- TiIrCoAl (F4̄3m): SCAN density of electronic states g(E) within roughly 0.2 eV on either side of the Fermi level 0.247 states/eV per atom, average v_F 5.020 10⁵ m/s, spin polarisation of the electronic states near the Fermi level 99.98 %, maximum spin magnetic moment on a single atom 1.330 μB
- KRbMg₂P₂ (P4mm): HSE06 hybrid DFT calculated lowest direct band-gap energy E_dir 2.396 eV
- Hf₃Au (Pm3̄n): HSE06 hybrid DFT lowest zone-centre optic mode frequency (negative when imaginary) 75.16 cm-1
- Ta₃MoAsP₃ (Amm2): DFT (PBEsol) lowest zone-centre optic mode frequency (negative when imaginary) 89.24 cm-1, electron-phonon coupling constant λ 0.229, electron MFP at 300 K 8.891 nm